With r2SCAN+rVV10, we obtain for TlAg₂ICl₂ [P2₁/m] a mean Bader basin volume (Tl) of 31.3 Å³, a mean Bader basin volume (Ag) of 19.8 Å³, a mean Bader basin volume (I) of 40.6 Å³ and a mean Bader basin volume (Cl) of 27.9 Å³.
With r2SCAN, we obtain for Mg₃Au₂Zn₉ [Immm] a formation energy of -0.13 eV/atom.
With r2SCAN, we obtain for WRh [P4/mmm] an elastic constant (C11) of 651 GPa, an elastic constant (C12) of 101 GPa, an elastic constant (C13) of 206 GPa, an elastic constant (C33) of 536 GPa, an elastic constant (C44) of 202 GPa and an elastic constant (C66) of 74.9 GPa.
Calculations on ScIn(AsO₄)₂ [I4̄m2] with r2SCAN shifted to the HSE06 gap yield a refractive index at long wavelengths of 1.88, an electronic permittivity of 3.53, a refractive index at 589 nm of 1.91, a birefringence at long wavelengths of 0.115, a birefringence at 589 nm of 0.120 and a Abbe number of 44.